Calculated properties

formula & symmetry & system & method & remark & result \\
\hline
Cu$_2$VO$_3$ & C2/m, no. 12 & - & r2SCAN+U & - & volume 11.1 Å³/atom \\
Sn$_3$NbTe$_5$ & I-4, no. 82 & - & r2SCAN+rVV10 & the magnetic order is undecided & largest atomic moment 0.19 μB; magnetisation 0.00 T; size of the spin polarisation at Fermi level 0.00 %; lead of parallel spins over the best other order -1 meV per magnetic atom \\
V2MoO5 & C2/c & - & r2SCAN+U & the magnetic order is undecided & magnetic moment 0.35 μB/atom \\
Ca2AlF7 & Pnma & - & r²SCAN & - & density 3.12 g/cm³; energy above competing phases 1 meV/atom; cohesive energy 5.48 eV/atom \\
Na$_3$LaBi$_2$Se$_6$ & C2/m, no. 12 & - & HSE & - & computed band gap 2.58 eV \\
In$_2$AlAs$_3$ & I-4m2, no. 119 & - & r2SCAN+rVV10 & - & magnetic moment 0.00 μB/atom \\
SiP$_2$O$_7$ & C2/c, no. 15 & - & r²SCAN & - & formation energy -2.47 eV/atom \\
Y$_2$ZnRuO$_6$ & P2$_1$/m, no. 11 & - & r²SCAN & - & density 5.97 g/cm³ \\
Mg$_7$VO$_8$ & Pmmm, no. 47 & - & r2SCAN+U & - & volume 9.4 Å³/atom \\
Ti2CrSn4 & P-1 & - & r²SCAN & - & volume 21.4 Å³/atom \\
Ti$_2$Si$_5$ & Cmcm, no. 63 & - & r²SCAN & - & volume 15.7 Å³/atom \\
La$_5$Al$_{12}$ & Pmmm, no. 47 & - & r²SCAN & - & bulk modulus 66 GPa \\
Cr$_3$Ni$_3$Pd & Imm2, no. 44 & NSP calculation & r²SCAN & - & formation energy 0.26 eV/atom \\
Sr3Y2Sb4 & P-3m1 & - & r²SCAN & - & largest atomic moment 0.03 μB; magnetisation 0.02 T; size of the spin polarisation at Fermi level 34 % \\
PaMnCoSi$_2$ & P4/nmm, no. 129 & - & r²SCAN & - & magnetic moment 0.60 μB/atom \\
Mn2GeO4 & Pnma & - & r2SCAN+U & - & largest altermagnetic splitting 0.17 eV; mean altermagnetic splitting 0.021 eV; lead of the best altermagnetic order over the best other 1.5 meV per magnetic atom \\